1. CdZn$_5$O$_6$ in Pm, No. 6, zinc-site aluminum (site 4 of 5), 1 in 10: DFT-LDA (remark: doubtful: it includes the strain energy of another functional's geometry) ΔE$_{sub}$ -3.43 eV
2. HfZrCTe in P$\bar{3}$m1, No. 164, hafnium-site tungsten, 1 in 8: BEEF-vdW (remark: doubtful: it includes the strain energy of another functional's geometry) ΔE$_{sub}$ 2.63 eV
3. TiAg2 in P6/mmm, Cd substituting for Ag, 1 in 18: AM05 (remark: doubtful: it includes the strain energy of another functional's geometry) ΔE$_{sub}$ -0.22 eV
4. IrB3 in P63/mmc, C substituting for B (6-fold site), 1 in 54: PET-OMAD-S (machine-learned potential) ΔE$_{sub}$ 2.00 eV